Calculated properties

1. NbO(100) on top of BiS2(10-1): r²SCAN+rVV10 with HSE06 band edges (remark: this method failed a lab check: a barrier's change between two metals on one substrate) Schottky barrier to the conduction band 0.11 eV, Schottky barrier to the valence band 1.12 eV
2. MnPd4Sb (space group C2/m): r²SCAN with spin–orbit coupling Mn orbital moment for magnetization along the b axis 0.020 μ_B, orbital contribution to the Mn magnetic moment with spins oriented along [0.88 0 1] 0.012 μ_B
3. Ta4MnCo (space group I422): r²SCAN with spin–orbit coupling anisotropy constant K -20.3 MJ/m³, MAE -6.0 meV per magnetic atom
4. Cs2S2O8 (space group P21/c), holes: HSE06 with spin–orbit coupling (remark: The holes are so heavy that they may hop rather than move in bands, which the calculation assumes) 300 K Seebeck coefficient when doped to 1e+18 carriers per cubic centimeter 829 μV/K, 300 K Seebeck coefficient when doped to 1e+19 carriers per cubic centimeter 631 μV/K, 300 K Seebeck coefficient when doped to 1e+20 carriers per cubic centimeter 432 μV/K, 300 K Seebeck coefficient when doped to 1e+21 carriers per cubic centimeter 230 μV/K